First-principles data

hybrid DFT (HSE06) predicts that La2CeYTi2O10 [Pm] has a calculated band gap of 2.80 eV.